crystal  case  theory  remark  reaction energy from the separated reactants to the adsorbed products [eV]  ΔEr for non-interacting reactants going to non-interacting products [eV]
bare Ru(0001)  reaction [C4H4S]* + Ru(tmm)(CO)3 → [C4H4S]Ru(tmm)(CO)2* + CO (Ru(tmm)(CO)3 = tricarbonyl(trimethylenemethane)ruthenium) at a full inhibitor layer of thiophene (bound by thiophene → C4H4S*; 2.5 per nm²), less one molecule per cell,, 1.57 nm² cell  optB88-vdW//r2SCAN+rVV10  not checked against measurements; other bonds change too  -2.25  -0.96